At the r²SCAN+rVV10 level, a Si atom (in C3H9Si; bonded to 3 C, and to O of the surface) of the adsorbed product of the step O-H* + SiMe3(NMe2) → O-SiMe3* + HNMe2 on hydroxylated hexagonal La<sub>2</sub>O<sub>3</sub>(0001) surface at a coverage of 10.0 OH nm⁻² (θ = 0.83 nm⁻²) (remark: one of several forms of this termination; the surface is metastable, as it has a lower form; the product may have lower forms) shows a shortest Si–C bond length of 1.87 Å, a length of the longest silicon–carbon bond of 1.89 Å, a r(Si_ads–O_surf) of 1.62 Å and a height along the surface normal, measured from the adsorbate-free slab's topmost heavy atom of 1.5 Å.
At the r²SCAN+rVV10 level, a surface Si atom (bonded to 4 C; 0.6 Å below the surface's top heavy atom; one of 12 alike) of 4H-SiC(000-1):H (one H on every first-layer C) shows a shortest Si–C bond length of 1.87 Å and a length of the longest silicon–carbon bond of 1.89 Å.
At the r²SCAN+rVV10 level, a Si atom (bonded to 4 C) of intact adsorbed SiMe4 on Ir(111), with a quarter layer of O in fcc hollows (2×2) (coverage 0.98 per nm²) shows a shortest Si–C bond length of 1.86 Å, a length of the longest silicon–carbon bond of 1.90 Å and a height along the surface normal, measured from the adsorbate-free slab's topmost heavy atom of 2.9 Å.